Simulation summary

Task: estimate the BLYP result for ZrSiO₄ [I4₁md].
Answer: calculated smallest direct gap 3.127 eV

Task: estimate the PBE result for ordered PbS₀.₅Se₀.₅ [R3̄m] (-1.5% axial strain along [11̄00] at fixed cross-section).
Answer: mean distance to the nearest neighbour 3.005 Å, shortest distance from Pb to its first shell of neighbours 2.984 Å and longest distance from Pb to its first shell of neighbours 3.087 Å